| crystal | symmetry | case | measured | theory | calculated band gap [eV] |
|---|---|---|---|---|---|
| coesite (SiO2) | C2/c | -1% biaxial strain in the (010) plane | unstrained SiO2 (α-quartz, P3121): band gap 8.9 eV | vdW-DF3-opt1 | 5.7 |